Computed values

With PET-OMat-S (machine-learned potential), we obtain for Sn at the As position (Sn_As) in scheelite-type LaAsO₄ (1 out of 4) a substitutional energy of 1.68 eV.
Calculations on S at the Se position (S_Se) in Ni₃In₂Se₂ (R3̄m) (1 out of 8) with MACE-MPA-0 (machine-learned potential) yield a substitutional energy of -0.33 eV.
Calculations on La at the Ba position (La_Ba) in BaPd₂InAl (Cmme) (1 out of 6) with r2SCAN meta-GGA yield a substitutional energy of -0.67 eV.
Calculations on Te at the As position (Te_As) in Rb₄PtAs₂ (R3̄m) (1 out of 8) with rev-vdW-DF2 (remark: doubtful: it includes the strain energy of another functional's geometry) yield a substitutional energy of -1.19 eV.
Calculations on Zn at the In position (Zn_In) in Pd₃InSn₂ (C2/m) (1 out of 6) with DFT (PBEsol) yield a substitutional energy of 0.51 eV.
Calculations on Lu at the Ca position (Lu_Ca) in orthorhombic perovskite CaTiO₃ (1 out of 8) with PET-OMat-S (machine-learned potential) yield a substitutional energy of -1.33 eV.
With optB88-vdW, we obtain for Bi substituting for Sn (site 2 of 4) in Sn4SiGe5 (Cm) (1 in 12) (remark: doubtful: it includes the strain energy of another functional's geometry) a substitutional energy of 0.73 eV.
With r2SCAN meta-GGA, we obtain for Si substituting for Ga in B2 CoGa (Pm-3m) (1 in 16) (remark: doubtful) a substitutional energy of -0.90 eV.
With r2SCAN meta-GGA, we obtain for Zr at the Sc position (Zr_Sc) in La₃ScZn₄ (P4/mmm) (1 out of 4) a substitutional energy of 0.26 eV.
Calculations on Ru at the Cd position (Ru_Cd) in tetragonal Cu₂CdGeSe₄ (1 out of 4) with HSE06 hybrid DFT (remark: doubtful: a missing or small moment may come from starting with too little spin, or none) yield a substitutional energy of 2.70 eV.
Calculations on Cl at the S position (Cl_S) in Cu₂CdSiSSe₃ (Cm) (1 out of 4) with DFT-LDA (remark: doubtful: it includes the strain energy of another functional's geometry) yield a substitutional energy of 1.48 eV.
With rVV10, we obtain for Br substituting for S (site 1 of 5) in Sn3Pt2S10 (C2/m) (1 in 30) a substitutional energy of 0.06 eV.